Within r2SCAN+rVV10, a-Ge14Sb22Se64 (remark: a learned potential made the glass) is found to have a cv (harmonic, 500 K) of 0.280 J/(g K) and a cv (harmonic, 600 K) of 0.282 J/(g K). Within r2SCAN+rVV10, amorphous Si88Al12 oxide (remark: a learned potential made the glass; the cells have voids) is found to have a cv (harmonic, 500 K) of 0.974 J/(g K) and a cv (harmonic, 600 K) of 1.04 J/(g K). Within r2SCAN+rVV10, amorphous 55Ta2O5·35.7TiO2·9.3BaO (remark: a learned potential made the glass) is found to have a cv (harmonic, 500 K) of 0.391 J/(g K) and a cv (harmonic, 600 K) of 0.406 J/(g K). Within r2SCAN+rVV10, amorphous Si46B30P24 oxide (remark: a learned potential made the glass) is found to have a cv (harmonic, 500 K) of 1.02 J/(g K) and a cv (harmonic, 600 K) of 1.09 J/(g K). Within r2SCAN+rVV10, amorphous N46Si46H8 at 2.984 g/cm³ (remark: a learned potential made the glass) is found to have a cv (harmonic, 100 K) of 0.172 J/(g K), a cv (harmonic, 150 K) of 0.328 J/(g K), a cv (harmonic, 200 K) of 0.474 J/(g K), a cv (harmonic, 250 K) of 0.602 J/(g K), a cv (harmonic, 300 K) of 0.710 J/(g K) and a cv (harmonic, 400 K) of 0.872 J/(g K). amorphous Ni55Mo45 was studied in r²SCAN (remark: a learned potential made the glass), where its cv (harmonic, 500 K) equals 0.322 J/(g K) and its cv (harmonic, 600 K) equals 0.325 J/(g K). a-Ge38Se62 was studied in r2SCAN+rVV10 (remark: a learned potential made the glass), where its cv (harmonic, 100 K) equals 0.221 J/(g K), its cv (harmonic, 150 K) equals 0.266 J/(g K), its cv (harmonic, 200 K) equals 0.289 J/(g K), its cv (harmonic, 250 K) equals 0.301 J/(g K), its cv (harmonic, 300 K) equals 0.308 J/(g K) and its cv (harmonic, 400 K) equals 0.315 J/(g K). amorphous Zr77Nb23 oxide was studied in r2SCAN+rVV10 (remark: a learned potential made the glass), where its cv (harmonic, 500 K) equals 0.552 J/(g K) and its cv (harmonic, 600 K) equals 0.571 J/(g K).